Calculated properties

α-cristobalite SiO2(101) with 4.9 single silanols per nm², band of the bend of OH bonded to Si (mixed with the Si-O stretch of OH bonded to Si; motion of the slab's own bonds; the lower in wavenumber of 2 such; one mode per cell) at the reacting site before the step Zn-O-H* + Hf(NMe2)4 → Zn-O-Hf(NMe2)3* + HNMe2 (earlier: ZnMe2 binds at O-H and loses Me as CH4, then H2O replaces the grafted group's Me with OH, releasing CH4), 1.6 nm² cell
functional: DFT (PBEsol)
remark: not checked against measurements; rough, from few k-points
IIR per cell (in-plane, x + y): 100 km/mol